tetragonal Fe2CoPd3 in P4/mmm
functional: DFT (PBEsol)
average volume per atom: 13.0 Å^3/atom